Calculated properties

| formula | space group | functional | remark | compression modulus [GPa] |
|---|---|---|---|---|
| CoCaAgH6 | #216 | PET-OMat-S+D3(BJ) (machine-learned potential) | - | 65 |
| Pt10SiGe | P-1 | PET-OMAD-S (machine-learned potential) | doubtful: it relaxed to a cell whose proportions differ from the given one's by over 8% | 238 |
| Sn2AlPd9 | #164 | PET-OMAD-S (machine-learned potential) | - | 164 |
| RhCo | #38 | PBEsol | - | 241 |
| Tl2Ag2S3Se | #5 | PET-MAD-S 1.6 (machine-learned potential) | - | 50 |
| Mg2Si2P2SbAs | #1 | MACE-MPA-0+D3(BJ) (machine-learned potential) | - | 74 |
| CdHgZn2S4 | P3m1 | PBEsol | - | 67 |
| ordered Hf0.75Zr0.25Pd2 | #71 | PET-MAD-S 1.6 (machine-learned potential) | - | 152 |